Calculated properties

[r2SCAN+rVV10] a shorted capacitor of polar (Pca21) Hf0.5Zr0.5O2 (001) between RuAl(110) electrodes, 8 cation planes thick, ordered alloy, CsCl-type RuAl strained to fit the film, abrupt single-domain model, polarization counted from cubic fluorite, with 1/2 O removed and 1/2 N added for each outermost cation at its top interface, polarized toward the top interface, planes counted from the interface that the polarization points away from (remark: not checked against measurements): out-of-plane polar cation–anion displacement in cation layer 2 = 0.28 angstrom, out-of-plane polar cation–anion displacement in cation layer 3 = 0.29 angstrom, out-of-plane polar cation–anion displacement in cation layer 4 = 0.29 angstrom, out-of-plane polar cation–anion displacement in cation layer 5 = 0.29 angstrom, out-of-plane polar cation–anion displacement in cation layer 6 = 0.30 angstrom, out-of-plane polar cation–anion displacement in cation layer 7 = 0.30 angstrom